Computed values

## La9In4C (I4/m)
DFT-r2SCAN results
N(EF): 0.60 per eV per atom

## alpha-ZrF₄
DFT-r2SCAN results
conduction-band effective mass parallel to the ab plane: 3.5 m₀
effective electron mass in the c direction: 1.9 m₀

## MgPdZn₄ (F4̄3m)
DFT-r2SCAN results
imaginary part of the interband dielectric function at 3 eV: 19
imaginary part of the interband dielectric function at 5 eV: 6.4

## ScMn₆Al₆ (Imm2)
DFT-r2SCAN results
net spin moment: 0.00 Bohr magnetons per atom